Crystal; Space group; Functional; Theoretical bandgap energy [eV]
CsRbF2; Pnma; hybrid DFT (HSE06); 7.25
SrGdAlO4; Cmcm; hybrid DFT (HSE06); 4.72
BaGeN2; Cmce; hybrid DFT (HSE06); 3.47
Bi2MgS4; Fd-3m; G0W0 with spin-orbit coupling; 2.02